Computed values

VMo5Ge2 (space group P-4m2), neutral Vac_V center, pure-element reservoirs, 32-atom supercell
functional: MACE-MPA-0 (machine-learned potential)
formation energy E_f: 2.1 eV

Ca3Pt2Ni7 (space group R-3m), neutral Ni_Pt center, pure-element reservoirs, 36-atom supercell
functional: DFT-r2SCAN
remark: doubtful: it includes the strain energy of another functional's geometry
formation energy E_f: 0.7 eV

NbCoAl5 (space group P4/mmm), neutral Co_Al center (11-fold site), pure-element reservoirs, 28-atom supercell
functional: DFT-PBEsol
remark: doubtful
formation energy E_f: -0.1 eV

Mg14AgIn (space group P4/mmm), neutral N_i center, pure-element reservoirs, 32-atom supercell
functional: DFT-HSE06
remark: doubtful: it includes the strain energy of another functional's geometry
formation energy E_f: -1.2 eV

Ca2CdI6 (space group C2/m), neutral V_Ca center, pure-element reservoirs, 27-atom supercell
functional: DFT (LDA)
remark: doubtful: it includes the strain energy of another functional's geometry
formation energy E_f: 6.8 eV

MoCo2Ni (space group I4/mmm), neutral V_Ni center, pure-element reservoirs, 32-atom supercell
functional: DFT-PBEsol
remark: doubtful: the cells may differ in a second way, such as a distortion that only some of them made, so their differences needn't come from the stated change
formation energy E_f: 1.9 eV

Cu3NbSe3Te (space group R3m), neutral Se_Te center, pure-element reservoirs, 32-atom supercell
functional: DFT-HSE06
remark: doubtful: it includes the strain energy of another functional's geometry
formation energy E_f: -0.5 eV

Nb2MoRu (space group P4/mmm), neutral Ru vacancy, 32-atom cell, from the pure elements
functional: DFT-r2SCAN
formation energy E_f: 2.8 eV

In2AlPAs2 (space group P-3m1), neutral V_As center, pure-element reservoirs, 24-atom supercell
functional: DFT-PBEsol
formation energy E_f: 0.6 eV

scheelite-type lutetium(III) phosphate, neutral V_Lu center, pure-element reservoirs, 24-atom supercell
functional: r2SCAN+D3(BJ)
remark: doubtful: it includes the strain energy of another functional's geometry
formation energy E_f: 15.8 eV

Sr2Au3Zn4Sn (space group P-4m2), neutral V_Au center (4-fold site), pure-element reservoirs, 30-atom supercell
functional: PET-OMat-S (machine-learned potential)
formation energy E_f: 1.2 eV

Au2AgInSb (space group P3m1), neutral Sb-on-In antisite, 30-atom cell, from the pure elements
functional: OFR2
remark: doubtful: it includes the strain energy of another functional's geometry
formation energy E_f: 0.5 eV

Ti5Ru6Al (space group Immm), neutral V_Ru center (next to 1 Al and 7 Ti), pure-element reservoirs, 24-atom supercell
functional: optB88-vdW
remark: doubtful: it includes the strain energy of another functional's geometry
formation energy E_f: 2.8 eV

Ba2SrReO6 (space group C2/m), neutral Cu_i center, pure-element reservoirs, 30-atom supercell
functional: r2SCAN+rVV10
remark: doubtful: it includes the strain energy of another functional's geometry
formation energy E_f: 2.6 eV

Sc4InBiN2 (space group P-6m2), neutral V_In center, pure-element reservoirs, 32-atom supercell
functional: DFT-PBEsol
formation energy E_f: 2.2 eV

CaLaAl2Si2 (space group P-3m1), neutral V_Ca center, pure-element reservoirs, 24-atom supercell
functional: GAM
remark: doubtful: it relaxed to a cell whose proportions differ from the given one's by over 8%
formation energy E_f: 2.7 eV

Ca3Pt7Cu2 (space group C2/m), neutral Cu_Ca center (16-fold site), pure-element reservoirs, 36-atom supercell
functional: DFT-r2SCAN
formation energy E_f: 3.1 eV

Sc8Se3S4 (space group C2/m), neutral V_Sc center (next to 3 S and 2 Se), pure-element reservoirs, 30-atom supercell
functional: DFT-r2SCAN
formation energy E_f: 1.0 eV

SrLaRu2Si2 (space group P4mm), neutral Ru_La center, pure-element reservoirs, 24-atom supercell
functional: BEEF-vdW
formation energy E_f: 3.5 eV

Au3Bi5Sb (space group P31m), neutral B_i center, pure-element reservoirs, 27-atom supercell
functional: SevenNet-l3i5 (machine-learned potential)
formation energy E_f: 1.9 eV

Hf2RuZn (space group P4/mmm), neutral V_Hf center, pure-element reservoirs, 32-atom supercell
functional: SevenNet-l3i5 (machine-learned potential)
formation energy E_f: 2.1 eV

LaMnAl3 (space group Pm-3m), neutral Al-on-La antisite, 40-atom cell, from the pure elements
functional: DFT-r2SCAN
formation energy E_f: 3.7 eV

Ag2CrO2 (space group P-3m1), neutral V_O center, pure-element reservoirs, 35-atom supercell
functional: DFT-r2SCAN
formation energy E_f: 4.3 eV

Sc4CoZnGa2 (space group R-3m), neutral Ga_Sc center (14-fold site), pure-element reservoirs, 32-atom supercell
functional: DFT-HSE06
remark: doubtful: it includes the strain energy of another functional's geometry
formation energy E_f: 1.3 eV

TiCo2Ni (space group P4/mmm), neutral V_Ni center, pure-element reservoirs, 32-atom supercell
functional: BEEF-vdW
remark: doubtful: it includes the strain energy of another functional's geometry
formation energy E_f: 2.0 eV

CsGaSe2 (space group C2), neutral V_Ga center (site 2 of 2), pure-element reservoirs, 32-atom supercell
functional: DFT-r2SCAN
formation energy E_f: 4.1 eV

SrCa2WN4 (space group Pmn2_1), neutral V_W center, pure-element reservoirs, 32-atom supercell
functional: DFT (LDA)
remark: doubtful: it includes the strain energy of another functional's geometry
formation energy E_f: 7.9 eV

V2W3CN4 (space group P3m1), neutral vanadium antisite on the W site (site 3 of 3), pure-element reservoirs, 40-atom supercell
functional: DFT-PBEsol
formation energy E_f: -2.6 eV

MgPtSn (space group F-43m), neutral V_Pt center, pure-element reservoirs, 24-atom supercell
functional: SevenNet-0 (machine-learned potential)
formation energy E_f: 2.0 eV

MgTiCu4 (space group F-43m), neutral V_Ti center, pure-element reservoirs, 24-atom supercell
functional: DFT-PBEsol
formation energy E_f: 1.2 eV

CaHfAg2Sb4 (space group P4mm), neutral Ca_i center, pure-element reservoirs, 32-atom supercell
functional: DFT-PBEsol
formation energy E_f: 1.1 eV

SrMg2Rh (space group R3m), neutral Rh_Mg center (site 2 of 2), pure-element reservoirs, 32-atom supercell
functional: DFT-PBEsol
formation energy E_f: 0.5 eV